{"compound": "ZrRuPtSi2", "space_group": "I-4m2", "system": "on the lattice of ZrRuNiSi2", "method": "r²SCAN", "mean nearest-neighbour distance [Å]": 2.421, "Pt-site bond length averaged over the 4 nearest neighbours [Å]": 2.342}
{"compound": "hcp Hf", "space_group": "P63/mmc", "system": "+4.5% shear strain between [0001] and [11-20]", "method": "GGA-PBEsol", "mean nearest-neighbour distance [Å]": 3.038, "smallest first-neighbour distance of hafnium [Å]": 3.038, "maximum distance from Hf to its first-shell neighbors [Å]": 3.161}
{"compound": "rhombohedral calcium magnesium disilicate", "space_group": "R-3", "system": "lattice fixed to that of CaMgC2O6", "method": "GGA-PBEsol", "mean nearest-neighbour distance [Å]": 1.829, "Si-site bond length averaged over the 3 nearest neighbours [Å]": 1.751}
{"compound": "trigonal disilver oxide", "space_group": "P-3m1", "system": "lattice fixed to that of Ti2O", "method": "GGA-PBEsol", "mean nearest-neighbour distance [Å]": 2.197, "Ag-site bond length averaged over the 3 nearest neighbours [Å]": 2.197}
{"compound": "rutile-type PdF2", "space_group": "P42/mnm", "method": "GGA-PBEsol", "remark": "doubtful", "mean nearest-neighbour distance [Å]": 2.089}
{"compound": "trigonal CaSn2Sb2", "space_group": "P-3m1", "system": "lattice fixed to that of CaZn2Sb2", "method": "GGA-PBEsol", "mean nearest-neighbour distance [Å]": 2.887, "Sn-site bond length averaged over the 4 nearest neighbours [Å]": 2.965}
{"compound": "hexagonal LaCu2", "space_group": "P6/mmm", "system": "uniaxial strain ∥ [0001]: +2.4%, transverse dimensions constant", "method": "GGA-PBEsol", "mean nearest-neighbour distance [Å]": 2.687, "smallest first-neighbour distance of copper [Å]": 2.467, "maximum distance from Cu to its first-shell neighbors [Å]": 2.467}
{"compound": "AlB2-type tantalum diboride", "space_group": "P6/mmm", "system": "uniaxial strain ∥ [11-20]: -3.6%, transverse dimensions constant", "method": "GGA-PBEsol", "mean nearest-neighbour distance [Å]": 1.952, "smallest first-neighbour distance of tantalum [Å]": 2.388, "maximum distance from Ta to its first-shell neighbors [Å]": 2.424}
{"compound": "tetragonal lanthanum carbide", "system": "uniaxial strain ∥ [110]: +2%, transverse dimensions constant", "method": "GGA-PBEsol", "mean nearest-neighbour distance [Å]": 1.735, "smallest first-neighbour distance of lanthanum [Å]": 2.617, "maximum distance from La to its first-shell neighbors [Å]": 2.880}
{"compound": "β-trilithium antimonide", "system": "uniaxial strain ∥ [110]: +1.6%, transverse dimensions constant", "method": "GGA-PBEsol", "mean nearest-neighbour distance [Å]": 2.810, "smallest first-neighbour distance of antimony [Å]": 2.809, "maximum distance from Sb to its first-shell neighbors [Å]": 2.842}
{"compound": "WC-type zirconium monotelluride", "system": "uniaxial strain ∥ [0001]: +2.4%, transverse dimensions constant", "method": "r²SCAN", "mean nearest-neighbour distance [Å]": 2.958, "smallest first-neighbour distance of tellurium [Å]": 2.958, "maximum distance from Te to its first-shell neighbors [Å]": 2.958}
{"compound": "fluorite-type PtGa2", "space_group": "Fm-3m", "system": "shear strain of +3.38% between the [110] and [001] directions", "method": "GGA-PBEsol", "mean nearest-neighbour distance [Å]": 2.553, "smallest first-neighbour distance of platinum [Å]": 2.553, "maximum distance from Pt to its first-shell neighbors [Å]": 2.574}
{"compound": "trigonal SrGaSiH", "space_group": "P3m1", "system": "under biaxial strain of +3.6% in the (0001) plane", "method": "GGA-PBEsol", "remark": "doubtful", "mean nearest-neighbour distance [Å]": 2.132, "smallest first-neighbour distance of hydrogen [Å]": 1.747, "maximum distance from H to its first-shell neighbors [Å]": 1.747}
{"compound": "tetragonal NaZnAs", "space_group": "P4/nmm", "system": "lattice fixed to that of NaFeAs", "method": "GGA-PBEsol", "mean nearest-neighbour distance [Å]": 2.608, "Zn-site bond length averaged over the 4 nearest neighbours [Å]": 2.493}
{"compound": "alpha-calcium metal", "system": "shear strain of +4.5% between the [001] and [110] directions", "method": "GGA-PBEsol", "mean nearest-neighbour distance [Å]": 3.796, "smallest first-neighbour distance of calcium [Å]": 3.796, "maximum distance from Ca to its first-shell neighbors [Å]": 3.918}
{"compound": "MgCdSe2", "space_group": "P3m1", "system": "on the lattice of MgZnSe2", "method": "GGA-PBEsol", "mean nearest-neighbour distance [Å]": 2.489, "Cd-site bond length averaged over the 4 nearest neighbours [Å]": 2.541}
{"compound": "trigonal GaBNP", "space_group": "P3m1", "system": "(0001) plane strained biaxially by +3.6%, remaining dimensions unchanged", "method": "GGA-PBEsol", "mean nearest-neighbour distance [Å]": 1.805, "smallest first-neighbour distance of boron [Å]": 1.582, "maximum distance from B to its first-shell neighbors [Å]": 1.582}
{"compound": "cubic LiCu2Si", "space_group": "Fm-3m", "system": "lattice fixed to that of LiCu2Ge", "method": "GGA-PBEsol", "mean nearest-neighbour distance [Å]": 2.517, "Si-site bond length averaged over the 8 nearest neighbours [Å]": 2.517}
{"compound": "zinc blende beryllium monosulfide", "space_group": "F-43m", "system": "uniaxial strain ∥ [110]: +1%, transverse dimensions constant", "method": "GGA-PBEsol", "mean nearest-neighbour distance [Å]": 2.097, "smallest first-neighbour distance of beryllium [Å]": 2.097, "maximum distance from Be to its first-shell neighbors [Å]": 2.105}
{"compound": "tetragonal WAs", "space_group": "I4_1md", "system": "lattice fixed to that of NbAs", "method": "GGA-PBEsol", "mean nearest-neighbour distance [Å]": 2.604, "W-site bond length averaged over the 6 nearest neighbours [Å]": 2.607}
{"compound": "AlBNAs", "space_group": "R3m", "system": "-3% uniaxial strain along [0001], other dimensions held", "method": "GGA-PBEsol", "mean nearest-neighbour distance [Å]": 1.775, "smallest first-neighbour distance of aluminum [Å]": 1.938, "maximum distance from Al to its first-shell neighbors [Å]": 1.938}
{"compound": "tetragonal ZrTaB2", "space_group": "P4/mmm", "system": "lattice fixed to that of ZrTaC2", "method": "GGA-PBEsol", "mean nearest-neighbour distance [Å]": 2.267, "B-site bond length averaged over the 6 nearest neighbours [Å]": 2.272}
{"compound": "tetragonal ScGaAl2N4", "space_group": "P-42m", "system": "(001) plane strained biaxially by +3.6%, remaining dimensions unchanged", "method": "GGA-PBEsol", "mean nearest-neighbour distance [Å]": 1.986, "smallest first-neighbour distance of aluminum [Å]": 1.962, "maximum distance from Al to its first-shell neighbors [Å]": 1.962}
{"compound": "orthorhombic barium dibromide", "space_group": "Pnma", "system": "lattice fixed to that of BaCl2", "method": "GGA-PBEsol", "mean nearest-neighbour distance [Å]": 3.099, "average first-shell bond length around the Br site [Å]": 3.394}
{"compound": "layered LiRhO2", "space_group": "R-3m", "system": "(0001) plane strained biaxially by -3%, remaining dimensions unchanged", "method": "GGA-PBEsol", "mean nearest-neighbour distance [Å]": 2.050, "smallest first-neighbour distance of oxygen [Å]": 2.034, "maximum distance from O to its first-shell neighbors [Å]": 2.096}
{"compound": "rhombohedral nickel monoaluminide", "space_group": "R-3m", "system": "lattice fixed to that of AgAl", "method": "GGA-PBEsol", "mean nearest-neighbour distance [Å]": 2.492, "Ni-site bond length averaged over the 12 nearest neighbours [Å]": 2.736}
{"compound": "tetragonal yttrium nickel borocarbide", "space_group": "I4/mmm", "system": "(001) plane strained biaxially by -3%, remaining dimensions unchanged", "method": "GGA-PBEsol", "mean nearest-neighbour distance [Å]": 1.815, "smallest first-neighbour distance of carbon [Å]": 1.478, "maximum distance from C to its first-shell neighbors [Å]": 1.478}
{"compound": "hexagonal hafnium diboride", "system": "shear strain of +1.5% between the [1-100] and [11-20] directions", "method": "GGA-PBEsol", "mean nearest-neighbour distance [Å]": 2.025, "smallest first-neighbour distance of hafnium [Å]": 2.488, "maximum distance from Hf to its first-shell neighbors [Å]": 2.504}
{"compound": "zinc blende boron monophosphide", "space_group": "F-43m", "system": "uniaxial strain ∥ [111]: -3%, transverse dimensions constant", "method": "GGA-PBEsol", "mean nearest-neighbour distance [Å]": 1.915, "smallest first-neighbour distance of boron [Å]": 1.915, "maximum distance from B to its first-shell neighbors [Å]": 1.944}
{"compound": "Ga2S3", "space_group": "R-3c", "method": "GGA-PBEsol", "remark": "doubtful", "mean nearest-neighbour distance [Å]": 2.382}
{"compound": "blue gold (AuIn2)", "system": "(111) plane strained biaxially by +3%, remaining dimensions unchanged", "method": "GGA-PBEsol", "mean nearest-neighbour distance [Å]": 2.856, "smallest first-neighbour distance of indium [Å]": 2.856, "maximum distance from In to its first-shell neighbors [Å]": 2.902}
{"compound": "rhombohedral CuAl6", "space_group": "R-3", "system": "lattice fixed to that of AgAl6", "method": "GGA-PBEsol", "mean nearest-neighbour distance [Å]": 2.777, "Cu-site bond length averaged over the 12 nearest neighbours [Å]": 2.829}